DFT results

V dissolved in hexagonal Os (osmium) (space group No. 194) was studied in RPBE on r2SCAN geometries (remark: the same calculation in r2SCAN missed its lab check on differences between solutes), where its equilibrium activation enthalpy of vacancy-assisted diffusion, with its most stable site as the zero of energy equals 6.01 eV.
Within optB86b-vdW on r2SCAN geometries, Y dissolved in cubic Cu (copper) (space group No. 225) (remark: the same calculation in r2SCAN missed its lab check on differences between solutes) is found to have an equilibrium activation enthalpy of vacancy-assisted diffusion, with its most stable site as the zero of energy of 1.26 eV.